Calculations on ordered BaHfSe₁.₅Te₁.₅ [P6̄m2, No. 187] with DFT (PBE) yield an average DOS within approximately ±0.2 eV of the Fermi level of 0.259 states/eV per atom. Calculations on TaWS₂Se₂ [P3m1, No. 156] (ε_biax = +3% in the (0001) plane) with DFT-LDA yield an average DOS within approximately ±0.2 eV of the Fermi level of 0.441 states/eV per atom. With r2SCAN meta-GGA, we obtain for a 2D sheet of HfSnS₂Se₂ an average DOS within approximately ±0.2 eV of the Fermi level of 0.103 states/eV per atom. Calculations on Ta₂Cl [C2/m, No. 12] with DFT-LDA yield an average DOS within approximately ±0.2 eV of the Fermi level of 0.669 states/eV per atom and an average Fermi velocity of 4.093 10⁵ m/s. Experiment gives PrO2 (Fm-3m) at ambient pressure an ordered moment of 0.6 μB (for Pr, low temperature, approximate value). Calculations on fluorite PrO2 [Fm-3m] (at 8 GPa) with DFT (PBEsol) yield an average DOS within approximately ±0.2 eV of the Fermi level of 2.497 states/eV per atom, an average Fermi velocity of 0.486 10⁵ m/s, a spin polarisation near the Fermi level of 100 % and a highest spin moment of any atom of 1.105 μ_B. With DFT-LDA, we obtain for YAlSe3 [Pm-3m] (at 2.5 GPa) an average DOS within approximately ±0.2 eV of the Fermi level of 0.218 states/eV per atom. Calculations on W₆Mo [Fmmm, No. 69] (ε_biax = +1% in the (010) plane) with DFT (PBEsol) yield an average DOS within approximately ±0.2 eV of the Fermi level of 0.501 states/eV per atom, a strain energy of 5.064 meV atom⁻¹ and an average in-plane stress (σxx + σyy)/2 (tensile > 0) of 5.179 GPa. Calculations on PtMoSi [P6̄2m, No. 189] (at 3 gigapascals) with vdW-DF-cx yield an average DOS within approximately ±0.2 eV of the Fermi level of 0.597 states/eV per atom. With r²SCAN+rVV10, we obtain for NbWSe₃Te [P3m1, No. 156] an average DOS within approximately ±0.2 eV of the Fermi level of 0.533 states/eV per atom. With DFT (PBE), we obtain for L12 HfRh₃ an average DOS within approximately ±0.2 eV of the Fermi level of 0.853 states/eV per atom and an average Fermi velocity of 4.417 10⁵ m/s. Calculations on TaMo [Cmmm, No. 65] with r2SCAN meta-GGA yield an average DOS within approximately ±0.2 eV of the Fermi level of 0.714 states/eV per atom and an average Fermi velocity of 6.529 10⁵ m/s. With DFT (PBE), we obtain for CsCl-type LiAu [Pm-3m] an average DOS within approximately ±0.2 eV of the Fermi level of 0.245 states/eV per atom. With GFN1-xTB (tight binding), we obtain for Si7C [Amm2] (-3.6% biaxial strain in the (001) plane) an average DOS within approximately ±0.2 eV of the Fermi level of 0.155 states/eV per atom, a strain energy of 23.39 meV atom⁻¹ and an average in-plane stress (σxx + σyy)/2 (tensile > 0) of -5.589 GPa. Calculations on ordered K₀.₅Na₀.₅TaS₃ [P4/mmm, No. 123] (at 8 gigapascals) with DFT (PBEsol) (remark: doubtful) yield an average DOS within approximately ±0.2 eV of the Fermi level of 0.287 states/eV per atom. Calculations on Ta₃SiC₄ [P4̄3m, No. 215] (uniaxial strain ∥ [001]: +2%) with r2SCAN meta-GGA yield an average DOS within approximately ±0.2 eV of the Fermi level of 0.500 states/eV per atom, a strain energy of 2.923 meV atom⁻¹ and a uniaxial stress σ (positive in tension) of 3.693 GPa. With rSCAN, we obtain for NiCuSi₂ [Pmn2₁, No. 31] an average DOS within approximately ±0.2 eV of the Fermi level of 0.378 states/eV per atom. Calculations on IrCo₂Ni [R3̄m, No. 166] (at the lattice parameters of FeCo₂Ni) with DFT (PBEsol) yield an average DOS within approximately ±0.2 eV of the Fermi level of 1.403 states/eV per atom, an average Fermi velocity of 2.892 10⁵ m/s, a spin polarisation near the Fermi level of -26.19 % and a highest spin moment of any atom of 1.570 μ_B. With DFT (PBEsol), we obtain for Cu₃Ni [I4/mmm, No. 139] an average DOS within approximately ±0.2 eV of the Fermi level of 0.459 states/eV per atom and an average Fermi velocity of 5.594 10⁵ m/s. Calculations on TaW [Cmm2, No. 35] with DFT (PBE) yield an average DOS within approximately ±0.2 eV of the Fermi level of 0.724 states/eV per atom. Calculations on HfZr2TiSi4 [Pmm2] (at 6 GPa) with SCAN yield an average DOS within approximately ±0.2 eV of the Fermi level of 0.361 states/eV per atom. With DFT (PBE), we obtain for CoNiGe [P3m1, No. 156] an average DOS within approximately ±0.2 eV of the Fermi level of 0.765 states/eV per atom, a spin polarisation near the Fermi level of -16.09 %, a highest spin moment of any atom of 0.557 μ_B, a free-carrier plasma energy averaged over all directions of 3.919 eV, a ħω_p,ab of 4.380 eV and a bare c-axis plasma frequency ωp,c of 2.776 eV. With WC, we obtain for a 2D sheet of ZrSnSe₄ an average DOS within approximately ±0.2 eV of the Fermi level of 0.201 states/eV per atom. With DFT (PBEsol), we obtain for InSn [R-3m] an average DOS within approximately ±0.2 eV of the Fermi level of 0.474 states/eV per atom, an average Fermi velocity of 13.26 10⁵ m/s and an energy relative to the C2/m phase of 1.73 meV atom⁻¹. Calculations on FeCo3 [Pmm2] with DFT (PBEsol) yield an average DOS within approximately ±0.2 eV of the Fermi level of 1.151 states/eV per atom, an average Fermi velocity of 2.173 10⁵ m/s, a spin polarisation near the Fermi level of -42.87 % and a highest spin moment of any atom of 2.327 μ_B. With DFT (PBE), we obtain for Ti [P6/mmm] (remark: doubtful: the average over energy may be far from the value at the Fermi level itself, and can even change the other way) an average DOS within approximately ±0.2 eV of the Fermi level of 0.980 states/eV per atom. With DFT-LDA, we obtain for ZrMoN2 [R-3m] an average DOS within approximately ±0.2 eV of the Fermi level of 0.557 states/eV per atom and an average Fermi velocity of 4.736 10⁵ m/s. Calculations on Hf4ZrN5 [Immm] (+1.5% biaxial strain in the (001) plane) with r2SCAN meta-GGA yield an average DOS within approximately ±0.2 eV of the Fermi level of 0.286 states/eV per atom and an average in-plane stress (σxx + σyy)/2 (tensile > 0) of 7.641 GPa. Calculations on PdSi [Fm3̄m, No. 225] (at 1.5 gigapascals) with DFT (PBEsol) yield an average DOS within approximately ±0.2 eV of the Fermi level of 0.535 states/eV per atom, an average Fermi velocity of 9.395 10⁵ m/s and an enthalpy with the Pnma phase taken as zero of 484.3 meV atom⁻¹. Calculations on Ti₂CN [P3̄m1, No. 164] (uniaxial strain ∥ [0001]: +1.5%) with DFT (PBEsol) yield an average DOS within approximately ±0.2 eV of the Fermi level of 0.415 states/eV per atom and an average Fermi velocity of 3.751 10⁵ m/s. Calculations on ZrTaC₂ [P4/mmm, No. 123] (ε_biax = +1.6% in the (001) plane) with DFT (PBE) yield an average DOS within approximately ±0.2 eV of the Fermi level of 0.291 states/eV per atom, an average Fermi velocity of 7.441 10⁵ m/s, a strain energy of 11.35 meV atom⁻¹ and an average in-plane stress (σxx + σyy)/2 (tensile > 0) of 9.412 GPa. Calculations on TiNbSi₄ [F222, No. 22] (ε_biax = -2.25% in the (001) plane) with r2SCAN meta-GGA yield an average DOS within approximately ±0.2 eV of the Fermi level of 0.255 states/eV per atom. With r²SCAN+D3(BJ), we obtain for ZnSnN₂ [P6̄m2, No. 187] an average DOS within approximately ±0.2 eV of the Fermi level of 0.237 states/eV per atom.